Computed values

When the (110) surface of galena (PbS) in Fm-3m (10.4 Å film) is calculated with GGA-PBE (remark: doubtful: it includes the strain energy of another functional's geometry), the surface energy is 0.44 J/m2. We ran GGA-PBEsol on a (110)-oriented surface of B2 YCu (film 14.7 angstroms in thickness) and found that its density of states within about 0.2 eV of the Fermi level is 0.764 states/eV per atom. When a (100)-oriented surface of TaIrSi2 in Pmn2_1 (film 8.3 angstroms in thickness) is calculated with GGA-PBE, the work function is 4.69 eV. We ran r²SCAN+rVV10 on CsCl-type RuAl and found that its density of states within about 0.2 eV of the Fermi level is 0.759 states/eV per atom and its mean Fermi velocity is 5.830 10⁵ m/s. When a (010)-oriented surface of Ga2AlSb3 in Imm2 (film 6.5 angstroms in thickness) is calculated with GGA-PBEsol, the surface energy is 0.57 J/m2. When a neutral Pd vacancy (next to 6 Pd and 2 Zn) in LaYPd5Zn5 in P3m1 (36-atom supercell) is calculated with GGA-PBE, the density of states within about 0.4 eV of the Fermi level is 0.432 states/eV per atom. When the (100) surface of Ba2CdAs2 in Cmc21 (4.6 Å film) is calculated with r²SCAN (remark: doubtful: it includes the strain energy of another functional's geometry), the surface energy is 0.60 J/m2. We ran r²SCAN on a (110)-oriented surface of Li3In in Fm-3m (film 7.0 angstroms in thickness) and found that its work function is 3.44 eV. We ran AM05 on Ba3SrSn4O12 in Pmm2 (remark: doubtful) and found that its hole mass (harmonic mean over directions) is 1.671 m_e. We ran r²SCAN+rVV10 on a (001)-oriented surface of Fe4Co in I4/mmm (film 14.3 angstroms in thickness) (remark: doubtful: it includes the strain energy of another functional's geometry) and found that its surface energy is 2.97 J/m2. We ran r²SCAN+D3(BJ) on a two-dimensional structure of Bi3SbTe6 in Pm (2 monolayers) and found that its mean electron effective mass is 0.10 m_e. When a (010)-oriented surface of ordered Sn0.25Si0.75 in Fmm2 (film thickness: 9.6 Å, termination: H) is calculated with RPBE, the electron affinity is 3.50 eV. When W in Im-3m is calculated with MS2, the density of states within about 0.4 eV of the Fermi level is 0.454 states/eV per atom. We ran SevenNet-l3i5 (machine-learned potential) on LuZrPtAu3 in Cm and found that its shear modulus (Hill average) is 35.56 GPa, its Young's modulus (Hill average) is 97.68 GPa and its highest zone-centre vibration of the computed cell is 175.0 cm⁻¹. We ran DFT-LDA on P-site Ge in zinc-blende BP (sublattice concentration 1/27) (remark: doubtful: the moment doesn't fit the electron count, so bands are partly filled on this k-mesh) and found that its net spin moment of the cell is 0.632 μB and its largest spin moment on one atom is 0.054 μB. We ran rev-vdW-DF2 on MnBi2S2Te2 in R3m and found that its lattice constant a is 4.109 Å and its lattice constant c is 39.08 Å.